First-principles data

ZrCuGe [I4/mmm, #139] by DFT-LDA → density of states within about 0.4 eV of the Fermi energy 0.341 states/eV per atom
CdSn7O8 [P4mm, #99], antimony incorporated on the tin sublattice (site 1 of 7), on 1 of 14 sublattice sites by BEEF-vdW → density of states within about 0.4 eV of the Fermi energy 0.136 states/eV per atom
Ca5Mg [P4/mmm, #123], neutral oxygen interstitial, 24-site supercell by TM → density of states within about 0.4 eV of the Fermi energy 1.036 states/eV per atom
LaAgGa6 [P4/mmm, #123], neutral silver vacancy, 32-site supercell by r²SCAN → density of states within about 0.4 eV of the Fermi energy 0.278 states/eV per atom
Sr8Cu7Pd [P-6m2, #187], dopants far apart by HSE → density of states within about 0.4 eV of the Fermi energy 0.491 states/eV per atom
δ-tungsten mononitride by rMS-RPBEl → density of states within about 0.4 eV of the Fermi energy 0.502 states/eV per atom
MgV2O4 [I41/amd, #141], gold incorporated on the vanadium sublattice, on 1 of 8 sublattice sites by HSE03 (remark: doubtful: the cell isn't fully relaxed) → density of states within about 0.4 eV of the Fermi energy 0.022 states/eV per atom, spin polarization near the Fermi level 4.17 %, total magnetization of the cell 2 μB, largest on-site spin moment 1.659 μB
1T-HfTe2 [P-3m1], Pt substituting for Hf, 1 in 9 by SOGGA → density of states within about 0.4 eV of the Fermi energy 0.308 states/eV per atom
La2Ga2Sn [P4/mbm] by BEEF-vdW → density of states within about 0.4 eV of the Fermi energy 0.641 states/eV per atom
FePt4 [R-3m, #166], gold incorporated on the iron sublattice, on 1 of 7 sublattice sites by r²SCAN → density of states within about 0.4 eV of the Fermi energy 0.988 states/eV per atom, spin polarization near the Fermi level -12.93 %, total magnetization of the cell 25.72 μB, largest on-site spin moment 3.250 μB
Sc7In [Fm-3m, #225], hafnium incorporated on the scandium sublattice (next to 2 In and 10 Sc), on 1 of 28 sublattice sites by r²SCAN+SOC (remark: doubtful: the average over energy may be far from the value at the Fermi level itself, and can even change the other way) → density of states within about 0.4 eV of the Fermi energy 1.365 states/eV per atom
Ti2V2CrC5 [R3m, #160] by GGA-PBEsol → density of states within about 0.4 eV of the Fermi energy 0.483 states/eV per atom, largest on-site spin moment 0.000 μB, spin polarization near the Fermi level 0.82 %
Zr6FeSi2 [P31m, #157], zinc incorporated on the silicon sublattice, on 1 of 6 sublattice sites by r²SCAN → density of states within about 0.4 eV of the Fermi energy 1.037 states/eV per atom
MoPt6Ni5 [Cmmm, #65], neutral platinum vacancy (next to 2 Mo, 6 Ni and 4 Pt), 36-site supercell by GAM → density of states within about 0.4 eV of the Fermi energy 1.199 states/eV per atom, spin polarization near the Fermi level -42.57 %, total magnetization of the cell 10.04 μB, largest on-site spin moment 0.763 μB
La6Ir2CoAu [R3, #146], manganese incorporated on the iridium sublattice (next to 1 Co and 6 La), on 1 of 6 sublattice sites by r²SCAN → density of states within about 0.4 eV of the Fermi energy 0.855 states/eV per atom, spin polarization near the Fermi level -5.42 %, total magnetization of the cell 3.145 μB, largest on-site spin moment 3.953 μB
Au7Cd2Ga2 [C2/m] by GGA-PBEsol → density of states within about 0.4 eV of the Fermi energy 0.289 states/eV per atom, frequency of the highest optical mode at Γ in the computed cell 170.2 1/cm